First-principles data

| Crystal | Symmetry | System | Functional | Cell length a [angstrom] | c [angstrom] | Mean dopant-site bond length (CN = 6) [angstrom] | ΔV/V (per-atom volumes) [%] |
|---|---|---|---|---|---|---|---|
| MnSe | R-3m | Fe substituting for Mn, 1 in 14 | PBE | 3.809 | 9.315 | 2.651 | -0.727 |